Calculations on H3PO4-assisted hydrolysis of the Si–O bond in the silicon oxynitride cluster model Si(NH2)2(OH)-OSiH3 in aqueous solution (extra explicit waters: 3, etchant: 1 M, mechanism: associative) with ωB97M-V/SMD//B3LYP-D4 (remark: this method missed its lab check) yield a Gibbs energy of the eighth intermediate relative to the separated reactants (adduct, 25 °C) of -21.0 kJ/mol, a Gibbs energy of the ninth transition state relative to the separated reactants (Si-O breaks, 25 °C) of -9.3 kJ/mol and a G_rel of the product complex (25 °C, reference: infinitely separated reactants) of -51.9 kJ mol⁻¹.